DFT results

optB88-vdW run on ε-HfH2 in I4/mmm, neutral N interstitial, 24-atom cell finished: average DOS within approximately ±0.4 eV of the Fermi level = 0.262 states/eV per atom
PW91 run on LaAlO₃ (LAO) in I4/mcm, tetragonal, (1 0 0) facet, 10.8-Å-thick slab finished: ionisation energy = 6.21 eV
PBE run on Pd₅Cu₂ in C2/m, monoclinic, (1 0 0) facet, 5.5-Å-thick slab finished: surface energy per unit area = 1.53 J/m²
PBEsol run on CsCl-type iron monoaluminide, (1 1 0) facet, 6.1-Å-thick slab finished: average DOS within approximately ±0.2 eV of the Fermi level = 1.281 states/eV per atom, spin polarization near the Fermi level = -70.23 %, highest spin magnetic moment among all atomic sites = 2.008 Bohr magnetons
LDA run on NbMo2 in P-3m1 finished: average DOS within approximately ±0.4 eV of the Fermi level = 0.575 states/eV per atom
rev-vdW-DF2 run on GeSb₂Se₂Te₂ in R3m, rhombohedral finished: volume per atom = 28.5 Å^3/atom
r2SCAN run on pyrite-type palladium diselenide, Au_Pd, substitution level 1/8 finished: substitution energy E_sub = 1.02 eV
SevenNet-0 (machine-learned potential) run on Ti3O5 in Cmcm, (001) surface, 4.9 Å film finished: surface energy per unit area = 0.94 J/m²
MACE-MPA-0 (machine-learned potential) run on BaSrTiSnO₆ in Pmmm, orthorhombic finished: volume per atom = 13.4 Å^3/atom
HSE06 run on ZnAl2O4 spinel in Fd-3m, neutral Zn vacancy, 28-atom cell finished: calculated width of the largest electronic gap close to EF = 4.177 eV, calculated energy gap between occupied and unoccupied states = 0.918 eV, net spin magnetic moment per cell = 2 Bohr magnetons, highest spin magnetic moment among all atomic sites = 0.419 Bohr magnetons
PBE run on Mg₂CdZn₃O₆ in C2, monoclinic finished: volume per atom = 12.9 Å^3/atom
LDA run on tetragonal cesium hydrogen difluoride, (1 0 0) facet, 15.3-Å-thick slab (remark: doubtful: it includes the strain energy of another functional's geometry) finished: surface energy per unit area = 0.28 J/m²
PBEsol run on wurtzite aluminum phosphide in P6₃mc, hexagonal, (112̄0) facet, 9.7-Å-thick slab finished: surface energy per unit area = 0.90 J/m²
PBE run on ordered CdTe₀.₇₅Se₀.₂₅ in P4̄3m, cubic finished: crystallographic density Dx = 5.472 g/cm³, mean nearest-neighbor separation = 2.774 Å, a = 6.515 Å, mean Te–neighbor distance (4 nearest neighbors) = 2.855 Å, mean Se–neighbor distance (4 nearest neighbors) = 2.725 Å
PBEsol run on CeZnSbO in P4/nmm, tetragonal finished: spin polarization near the Fermi level = 96.36 %, highest spin magnetic moment among all atomic sites = 0.864 Bohr magnetons
PBE+D3(BJ) run on InGaO₃ in R3̄, rhombohedral, (0001) facet, 9.4-Å-thick slab finished: calculated energy band gap = 1.94 eV [lab value: bulk InGaO3 (β-Ga2O3 type, C2/m): band gap = 3.3 eV (approximate)]